## protolysis reaction VCl₄(g) + (CH₃)₃CNH₂(g) → V((CH₃)₃CNH)Cl₃(g) + HCl(g)
transition-state theory with Eckart tunneling on PBE0-D3(BJ)//ωB97X-D3(BJ) results
remark: the same calculation in ωB97M-V missed its lab check on rates
log10 of the bimolecular rate constant in cm³/(molecule·s) at 100 °C (high-pressure limit): -18.4
log10 of the bimolecular rate constant in cm³/(molecule·s) at 200 °C (high-pressure limit): -17.7
log10 of the bimolecular rate constant in cm³/(molecule·s) at 300 °C (high-pressure limit): -17.2
log10 of the bimolecular rate constant in cm³/(molecule·s) at 400 °C (high-pressure limit): -16.8

## gas-phase oxidative addition Mo(EtCp)2 + CH3OH → MoH(CH3O)(EtCp)2
transition-state theory with Eckart tunneling on r2SCAN-D4//ωB97X-D3(BJ) results
remark: the same calculation in ωB97M-V missed its lab check on rates; needs a change of spin, so may be far slower; another path, which needs no crossing of spins, may set the rate; may be far slower at low pressure
log10 of the HPL rate coefficient (cm³ molecule⁻¹ s⁻¹) on the singlet PES at 100 °C: -19.7
log10 of the HPL rate coefficient (cm³ molecule⁻¹ s⁻¹) on the singlet PES at 200 °C: -19.0
log10 of the HPL rate coefficient (cm³ molecule⁻¹ s⁻¹) on the singlet PES at 300 °C: -18.4
log10 of the HPL rate coefficient (cm³ molecule⁻¹ s⁻¹) on the singlet PES at 400 °C: -18.0

## protonolysis reaction Ta(CH₃)₂Cl₂F(g) + HF(g) → Ta(CH₃)Cl₂F₂(g) + CH₄(g)
transition-state theory with Eckart tunneling on PW6B95-D3(BJ)//ωB97X-D3(BJ) results
remark: the same calculation in ωB97M-V missed its lab check on rates
log10 of the bimolecular rate constant in cm³/(molecule·s) at 100 °C (high-pressure limit): -15.9
log10 of the bimolecular rate constant in cm³/(molecule·s) at 200 °C (high-pressure limit): -15.4
log10 of the bimolecular rate constant in cm³/(molecule·s) at 300 °C (high-pressure limit): -15.0
log10 of the bimolecular rate constant in cm³/(molecule·s) at 400 °C (high-pressure limit): -14.7

## the gas-phase reaction Al(CH3)3 + Si(OH)3(Si(OH)3) → Al(Si(OH)3)(CH3)2 + Si(OH)3(CH3), second reactant: a molecular model of an oxygen vacancy, which is an Si-Si bond; surface modeled: silica
transition-state theory with Eckart tunneling on PW6B95-D3(BJ)//ωB97X-D3(BJ) results
remark: not checked against measurements; the pair has a much lower bound form, so the molecule may stay on the site instead; another of the model's groups binds in the highest saddle, which may lie too low
log10 of the bimolecular rate constant in cm³/(molecule·s) at 100 °C (high-pressure limit): -20.5
log10 of the bimolecular rate constant in cm³/(molecule·s) at 200 °C (high-pressure limit): -19.8
log10 of the bimolecular rate constant in cm³/(molecule·s) at 300 °C (high-pressure limit): -19.3
log10 of the bimolecular rate constant in cm³/(molecule·s) at 400 °C (high-pressure limit): -18.9